Calculated properties

Task: estimate the scalar-relativistic CCSD(T) result for the isolated neutral Y–Ta diatomic system (classical trajectories on the repulsive branch of the lowest potential curve found, at the stated c.m. energy) (remark: not checked against measurements).
Answer: momentum-transfer cross section (at 100 eV) 4.97 Å², momentum-transfer cross section (at 300 eV) 3.23 Å², momentum-transfer cross section (at 1000 eV) 1.85 Å² and momentum-transfer cross section (at 3000 eV) 1.03 Å²

Q: What does HSE06 hybrid DFT give for a boron interstitial defect (B_i) in ζ-Nb2O5 (remark: a lower state may be missing; a further charge may be stable; this method missed its lab check)?
A: The highest stable charge is 3 e and the lowest stable charge is 0.00 e.

Task: estimate the r²SCAN+rVV10 result for a single Cu_ad on Cu-substituted Mo(110) (top-layer Cu atomic fraction 0.25) (remark: not checked against measurements; the added element's arrangement is assumed).
Answer: hopping diffusion barrier in the easiest direction 0.436 eV

Q: What does HSE06 on r²SCAN geometries give for an O atom (bonded to 1 In and 2 Ga; 3.05 Å from the defect) at an O vacancy holding one H (charge -1; as H on metal; the missing O was bonded to 2 In and 1 Ga; nearest metals In at 1.8 Å, In at 2.2 Å, Ga at 2.9 Å, Ga at 3.2 Å and Ga at 3.2 Å) in non-crystalline In-Ga oxide of metal composition In:Ga = 2:1 (remark: such values missed their lab check; a learned potential made the glass; it may ionize in a larger cell; metals trap two of the electrons, and in HSE06 such forms are almost never as stable as charge +1)?
A: The quadrupole coupling C_Q of ¹⁷O is 5.90 MHz.

Q: What does HSE06 ΔSCF give for a Ga atom (bonded to 3 O at 1.82 to 1.94 Å and 1 In at 2.59 Å; 1.5 Å from the defect's centre; 2.4 Å into the amorphous InGaZnO4 from the interface) at an O vacancy (charge 0; 1.3 Å into the amorphous InGaZnO4 from the interface) in a stack of SiO2 on InGaZnO4 (both amorphous) (remark: atoms' shifts narrowly missed their lab check; one small model of the interface; includes a wider rearrangement of the stack)?
A: The core-level Ga 2p binding-energy shift (relative to the mean line inside the amorphous InGaZnO4 without the defect) is -0.98 eV.

Q: What does ωB97M-V//ωB97X-D3(BJ) give for the gas-phase dissociation InMe2I⁺ → InMe2⁺ + I (remark: not checked against measurements)?
A: The dissociation energy at 0 K is 0.50 eV.

Q: What does ωB97M-V//ωB97X-D3(BJ) give for the gas-phase dissociation BCl(NMe3) → BCl + NMe3 (remark: not checked against measurements)?
A: The bond dissociation energy at 0 K is 0.51 eV.

Q: What does r2SCAN meta-GGA give for rock salt AlN with Zn on 12.5% of the cation sites and Ti on 12.5% of the cation sites (stress-free, one quasi-random Al36Zn6Ti6N48 cell) (remark: the same calculation in HSE06 missed its lab check)?
A: The calculated band gap (counting any defect levels) is 1.08 eV.

Q: What does r²SCAN+rVV10 give for the etch step *Al + *NH2 + HI(g) → *Al-I + NH3(g) (HI turning NH2 into NH3) on NH2/NH3-terminated AlN(0001) (3:1 ratio, all topmost Al sites occupied) (cell area 1.00 nm²) (remark: other bonds change too; the polar slab has an unscreened field)?
A: The length of the new Al-I bond in the product is 2.70 Å.

Q: What does ωB97X-D3(BJ) give for gaseous NiCl2(NH3) (name: amminedichloronickel)?
A: The Ni-Cl distance (center to ligand) is 2.136 Å, the Ni-N distance is 2.041 Å, the Cl-Ni-Cl angle is 160 degrees and the Cl-Ni-N angle is 100 degrees.

Q: What does ωB97M(2)//PBE0-D3(BJ) give for the gas-phase reaction GaH3(PH3) → GaH3 + PH3 (remark: this method missed its lab check)?
A: The bond dissociation enthalpy at 298 K is 48.4 kJ/mol.

Q: What does RPBE//rev-vdW-DF2 give for surface-bound Pt(PF3)3 on PtSi (011) in the b < a < c axis setting, Si-terminated (remark: the same calculation in rev-vdW-DF2 missed its lab check)?
A: The formation energy (against Pt(s), HF(g), PH3(g) and H2(g)) is -4.39 eV.